Computed values

Formula, Space group, System, Functional, Remark, Result
Au2Al3, P-3m1, -, DFT-r2SCAN, -, electronic DOS in a window of about ±0.2 eV centered on the Fermi energy 0.260 states/eV per atom
Ni4CoW3, P4/mmm, at the lattice parameters of Fe3CoNi4, DFT-PBEsol, -, electronic DOS in a window of about ±0.2 eV centered on the Fermi energy 0.998 states/eV per atom; spin polarisation near the Fermi level -37.08 %; largest atomic spin magnetic moment 1.400 μ_B; atomic orbital magnetic moment (most magnetic element) 0.064 μ_B
GaNiSc, P-62m, -3% strain applied along the [1-100] axis, vdW-DF2, doubtful, electronic DOS in a window of about ±0.2 eV centered on the Fermi energy 0.718 states/eV per atom
PbSn3Ru2, Fmm2, -, DFT-PBEsol, -, electronic DOS in a window of about ±0.2 eV centered on the Fermi energy 0.734 states/eV per atom; isotropic shear modulus μ (Hill approximation) 62.63 GPa; VRH-averaged elastic modulus E 161.4 GPa; ν (Hill average) 0.289; polycrystalline longitudinal sound velocity 4.433 km s⁻¹; polycrystalline transverse sound velocity 2.416 km s⁻¹